Calculated properties

| crystal | symmetry | case | method | remark | result |
|---|---|---|---|---|---|
| Pb$_{2}$GeO$_{4}$ | I4/mmm, No. 139 | on the lattice of Ca2GeO4 | HSE06 | - | mean distance to the nearest neighbour 1.968 Å; mean distance from the Pb site to its 9 nearest neighbours 2.565 Å |
| KGeBi | P6$_{3}$mc, No. 186 | on the lattice of RbGeBi | r2SCAN | - | mean distance to the nearest neighbour 3.070 Å; mean distance from the K site to its 13 nearest neighbours 3.984 Å |
| AuGaS2 | P42/m | - | HSE06 | doubtful: two programs disagree under PBEsol | mean distance to the nearest neighbour 2.303 Å; lattice constant a 6.422 Å; lattice constant c 6.128 Å; mean distance from the Ga site to its 4 nearest neighbours 2.310 Å |
| In$_{2}$Al$_{3}$PAs$_{4}$ | Imm2, No. 44 | +3% biaxial strain in the (001) plane, other dimensions held | PBEsol | - | mean distance to the nearest neighbour 2.527 Å; shortest distance from Al to its first shell of neighbours 2.458 Å; longest distance from Al to its first shell of neighbours 2.530 Å |
| Sc$_{2}$MnAgC | P4/mmm, No. 123 | +2.25% shear strain between [001] and [110] | r2SCAN | - | mean distance to the nearest neighbour 2.293 Å; shortest distance from Mn to its first shell of neighbours 1.950 Å; longest distance from Mn to its first shell of neighbours 1.951 Å |
| RbCr$_{5}$S$_{8}$ | C2/m, No. 12 | +1.5% biaxial strain in the (001) plane, other dimensions held | r2SCAN | - | mean distance to the nearest neighbour 2.460 Å; shortest distance from S to its first shell of neighbours 2.367 Å; longest distance from S to its first shell of neighbours 2.556 Å |
| Lu$_{2}$IrCo | P4/mmm, No. 123 | on the lattice of Sc2IrCo | PBEsol | - | mean distance to the nearest neighbour 2.723 Å; mean distance from the Lu site to its 8 nearest neighbours 2.723 Å |
| Cu$_{2}$CoSnS$_{4}$ | Fmm2, No. 42 | -3% uniaxial strain along [010], other dimensions held | PBEsol | - | mean distance to the nearest neighbour 2.229 Å; shortest distance from S to its first shell of neighbours 2.181 Å; longest distance from S to its first shell of neighbours 2.459 Å |